Simulation summary

[DFT (PBEsol)] MgCa₂Ba(110) (P4/mmm), 11.1 Å slab: work function = 2.67 eV
[DFT (PBEsol)] Cu₂PtSc₄Mg (R3̄m): formation energy = -0.45 eV/atom
[hybrid DFT (HSE06)] Zn₂Cd₃SeTe₄(010) (Imm2), 8.8 Å slab: computed band gap = 2.06 eV
[DFT (PBEsol)] BeTlBr3 (C2/m), (001) surface, 16.3 Å film: computed band gap = 3.47 eV
[DFT (PBEsol)] AgPt₂ (P3), cobalt replacing platinum (site 1 of 4), 1 in every 24 substituted: density of states within about 0.4 eV of the Fermi level = 0.886 states/eV per atom, spin polarisation near the Fermi level = -9.75 %, net spin moment of the cell = 3.151 μB, largest spin moment on one atom = 2.034 μB
[DFT (PBEsol)] Zn₁₀Cu₂Sc (P1̄), neutral vacant zinc site (14-fold site), periodic cell with 26 atoms: density of states within about 0.4 eV of the Fermi level = 0.372 states/eV per atom
[PBEsol+DMFT] V₂HfSr₃O₉ (P3̄m1): largest lasting moment of a d shell in the paramagnet = 0.601 μB, largest instantaneous moment of a d shell = 1.577 μB
[DFT (PBEsol)] InZn₂Sb₂(112̄0) (P3̄m1), 4.3 Å slab (remark: doubtful): work function = 4.61 eV